Computed values

r2SCAN meta-GGA gives the 193Ir Mössbauer spectrum of triclinic Pt3PdIr (P-1) a quadrupole splitting (Ir) of 0.33 mm/s, a field gradient Vzz (Ir) of 1.85 ×10²¹ V/m² and a field gradient's asymmetry (Ir) of 0.98.
r2SCAN meta-GGA gives monoclinic V2Se9 (C2/c) a magnon bandwidth of 112 meV and a slowest magnon speed of 14 km/s.
r2SCAN+rVV10 gives rhombohedral ReLa7Cl12 (R-3) an energy above hull of 66 meV/atom, a cohesive energy of 4.92 eV/atom, a density of 4.00 g/cm³ and a formation energy with spin-orbit coupling of -2.243 eV/atom.
r2SCAN+rVV10 predicts that hexagonal CdSe (P63mc) has a rms displacement at 298 K (Cd, c) of 0.159 Å, a rms displacement at 298 K (Cd, perpendicular to c) of 0.151 Å, a rms displacement at 298 K (Se, c) of 0.139 Å and a rms displacement at 298 K (Se, perpendicular to c) of 0.135 Å.
r2SCAN meta-GGA gives monoclinic BiAu8Ag2 (C2/m) a field gradient's asymmetry (Bi) of 0.02.
r2SCAN+U+rVV10 predicts that triclinic MnKH2Cl8 (P-1) has a site moments (Mn) of 3.12 μB.
r2SCAN with spin–orbit coupling predicts that Fe2CoPdN (P4/mmm) has a magnetic anisotropy constant of -0.87 MJ/m³.
r2SCAN+rVV10 gives rhombohedral MnNiTeS (R3m) a rms displacement at 298 K (Ni, c) of 0.111 Å, a rms displacement at 298 K (Ni, perpendicular to c) of 0.109 Å, a rms displacement at 298 K (Mn, c) of 0.139 Å, a rms displacement at 298 K (Mn, perpendicular to c) of 0.113 Å, a rms displacement at 298 K (Te, c) of 0.123 Å and a rms displacement at 298 K (Te, perpendicular to c) of 0.102 Å.
r2SCAN meta-GGA predicts that tetragonal Al2Au2Ba (I4/mmm) has a field gradient Vzz (Au) of 11.4 ×10²¹ V/m² and a field gradient's asymmetry (Au) of 0.00.
r2SCAN with HSE06 band edges gives a native vanadium interstitial in epsilon-V4Ag2O11 (remark: further charges may be stable) an emission width at 300 K (hole capture at charge +4) of 0.54 eV.
r2SCAN with HSE06 band edges predicts that substitutional aluminum on the zinc site (AlZn) in monoclinic Nb2ZrZnO8 (P2) (remark: further charges may be stable) has a transition level below conduction band (+1/0) of 0.63 eV.
r2SCAN+rVV10 gives the 197Au Mössbauer spectrum of monoclinic AuHgRbS2 (P2/c) a quadrupole splitting (Au) of -5.96 mm/s, a field gradient Vzz (Au) of -55.9 ×10²¹ V/m² and a field gradient's asymmetry (Au) of 0.19.
r2SCAN+rVV10 gives orthorhombic HgCu2SiTe2Se2 (Fmm2) a quadrupole coupling size (Hg) of 167 MHz, a highest NQR line (Hg) of 87.0 MHz and a field gradient's asymmetry (Si) of 0.55.
HSE06 with spin–orbit coupling predicts that hole carriers in monoclinic Y3LiSi2O8F2 (C2/c) (remark: The holes are so heavy that they may hop rather than move in bands, which the calculation assumes) has a highest power factor over relaxation time (300 K) of 9.3 ×10¹⁰ W/(m K² s), a highest power factor over relaxation time (600 K) of 11 ×10¹⁰ W/(m K² s) and a highest power factor over relaxation time (900 K) of 13 ×10¹⁰ W/(m K² s).
r2SCAN meta-GGA gives monoclinic AgMg3C4O12 (C2) a rms displacement at 298 K (Ag, a) of 0.089 Å, a rms displacement at 298 K (Ag, b) of 0.099 Å, a rms displacement at 298 K (Ag, c) of 0.083 Å, a rms displacement at 298 K (Mg, a) of 0.078 Å, a rms displacement at 298 K (Mg, b) of 0.075 Å and a rms displacement at 298 K (Mg, c) of 0.076 Å.
r2SCAN meta-GGA predicts that cubic NiCoSc2 (Fm-3m) has a spin wave stiffness of 1750 meV Å² and an exchange stiffness of 12 pJ/m.
r2SCAN with spin–orbit coupling predicts that holes in Y3AlC3 (Pmma) (remark: The undoped crystal's own electrons and holes change the coefficient by 10 μV/K or more up to 10²¹ per cm³ at 300 K, up to 10²¹ at 600 K and up to 10²¹ at 900 K, and the second set's often at heavier doping and lower temperature too. Those values, of which some even have their sign reversed, hang on the overlap, and on giving electrons and holes the same relaxation time. r2SCAN can close a real gap. HSE06 gives these bands no gap) has a Seebeck coefficient at 900 K (doping 1e+20 per cm³) of -3 μV/K.
r2SCAN with spin–orbit coupling gives conduction electrons in hexagonal In2SrN2 (P63/mmc) (remark: The undoped crystal's own electrons and holes change the coefficient by 10 μV/K or more up to 10¹⁸ per cm³ at 900 K, and the second set's often at heavier doping and lower temperature too. Those values hang on the gap, and on giving electrons and holes the same relaxation time. r2SCAN usually makes a gap too narrow. HSE06 gives these bands a gap of 1.12 eV) a Seebeck coefficient at 900 K (doping 1e+20 per cm³) of -70 μV/K.
r2SCAN meta-GGA predicts that orthorhombic GaZnMn2 (Pmmn) has a plasma frequency of 3.28 eV, a rms Fermi velocity of 3.23 ×10⁵ m/s, a resistivity times mean free path of 17.4 ×10⁻¹⁶ Ω m², a lowest plasma frequency of 2.64 eV, a highest plasma frequency of 4.25 eV and a resistivity times mean free path along best axis of 10.8 ×10⁻¹⁶ Ω m².
r2SCAN meta-GGA predicts that melt-quenched amorphous Co22Fe68Hf10 (remark: a learned potential made the glass; the density missed its lab check) has a mean coordination by solid-angle shells of 12.660 and a mean bond length by solid-angle shells of 2.629 Å.
r2SCAN meta-GGA predicts that Li3OsCl8 (C222) has a field gradient Vzz (Os) of -9.94 ×10²¹ V/m², a field gradient's asymmetry (Os) of 0.13, a quadrupole coupling size (Os) of 207 MHz and a highest NQR line (Os) of 104 MHz.
r2SCAN with spin–orbit coupling gives Cr6RuSi (Pm-3) an orbital moments (spins along [111], Cr) of -0.006 μB and an orbital moments (spins along [2 −1 −1], Cr) of -0.005 μB.
r2SCAN meta-GGA gives the 193Ir Mössbauer spectrum of orthorhombic IrRhMg2O8 (Cmmm) a quadrupole splitting (Ir) of 3.25 mm/s, a field gradient Vzz (Ir) of 18.6 ×10²¹ V/m² and a field gradient's asymmetry (Ir) of 0.92.
r2SCAN+rVV10 and r2SCAN predicts that In7AlAs8 (F-43m) has a hole polaron mass of 0.47 m_e.
r2SCAN meta-GGA gives Ni2RuIr2 (Immm) a field gradient Vzz (Ir) of -6.27 ×10²¹ V/m², a field gradient's asymmetry (Ir) of 0.91, a quadrupole coupling size (Ir) of 124 MHz and a highest NQR line (Ir) of 69.9 MHz.
r2SCAN meta-GGA gives tetragonal PtPd12Mg3 (P4/mmm) a field gradient Vzz (Pt) of -6.58 ×10²¹ V/m² and a field gradient's asymmetry (Pt) of 0.00.
HSE06 with spin–orbit coupling predicts that holes in rhombohedral Bi2Se3 (R-3m) has a Seebeck coefficient at 900 K (doping 1e+18 per cm³) of -28 μV/K and a Seebeck coefficient at 900 K (doping 1e+19 per cm³) of 93 μV/K.
r2SCAN with spin–orbit coupling gives Nb2V3Fe (P63/mmc) an orbital moments (spins along c, Fe) of 0.043 μB and an orbital moments (spins along a, Fe) of 0.027 μB.
r2SCAN shifted to the HSE06 gap gives monoclinic TcSr2Na3O6 (C2/m) a refractive index at 589 nm of 1.12.
HSE06 with spin–orbit coupling gives In0.0625Al0.0625Ga0.875N/In0.1875Al0.8125N on GaN(0001) (remark: this method failed a lab check: barrier for holes) a hole barrier from the first layer into the second of 0.419 eV.
r2SCAN meta-GGA predicts that orthorhombic IrCoLa4 (Cmmm) has a quadrupole coupling size (Ir) of 375 MHz and a highest NQR line (Ir) of 194 MHz.
r2SCAN meta-GGA predicts that orthorhombic PtIrRuNb (Pmmm) has a field gradient's asymmetry (Nb) of 0.53 and a field gradient Vzz (Ru) of -2.47 ×10²¹ V/m².